Compound	Space group	Case	Method	Remark	Substitution energy [eV]
Cr23C6	Fm-3m	Mg-on-Cr substitution (4-fold site), 1/23 substitution	SCAN	doubtful: it includes the strain energy of another functional's geometry	1.54
CuCo9WTa	R3m	Ti-on-Ta substitution, 1/4 substitution	r²SCAN+rVV10	doubtful: it includes the strain energy of another functional's geometry	-0.49
Ta2Nb10Sn3As	Pmmm	Ga substituting for Sn (next to 12 Nb), 1 in 6	DFT-r2SCAN	-	0.10
Ag4Rb2S3	C2/m	As-on-S substitution (site 2 of 3), 1/12 substitution	MS0	doubtful: it includes the strain energy of another functional's geometry	1.43
CoRuV6	Pm-3	Ir-on-Co substitution, 1/4 substitution	MS-PBEl	doubtful: it includes the strain energy of another functional's geometry	-1.55
La3NOS2	C2/m	Br substituting for S (6-fold site), 1 in 8	DFT-PBEsol	-	0.72
Al2CuPtTi2	P-6m2	Mn-on-Ti substitution, 1/16 substitution	DFT-r2SCAN	doubtful: the cells may be in different spin or electronic states, so their differences needn't come from the stated change	-0.11
Sn3Te	P4/mmm	I-on-Te substitution, 1/8 substitution	DFT-HSE06	-	0.46
ordered GaP0.875As0.125	Fmm2	Sb-on-P substitution (site 3 of 3), 1/14 substitution	SevenNet-0 (machine-learned potential)	-	0.79
Ti5MnIr6	Immm	V substituting for Ti (next to 8 Ir), 1 in 10	SevenNet-0 (machine-learned potential)	-	0.94
fluorite-type NiSi2	-	Cu-on-Si substitution, 1/32 substitution	BEEF-vdW	-	-0.65
SiSTe	P-1	Al-on-Si substitution, 1/12 substitution	PET-OMat-S (machine-learned potential)	doubtful: it includes the strain energy of another functional's geometry	-0.35
Pt4SSe6Te	P1	As-on-S substitution, 1/4 substitution	DFT-HSE06	doubtful: it includes the strain energy of another functional's geometry	0.24
Ag3PSe4	Pmn21	Pd-on-P substitution, 1/4 substitution	vdW-DF3-opt1	doubtful: it includes the strain energy of another functional's geometry	0.97
Hf3TiS8	P2	Bi substituting for Hf (site 2 of 3), 1 in 6	optB88-vdW	doubtful: it includes the strain energy of another functional's geometry	4.72
Al2MnTi	P4/mmm	Cu-on-Mn substitution, 1/8 substitution	BEEF-vdW	doubtful: it includes the strain energy of another functional's geometry	0.29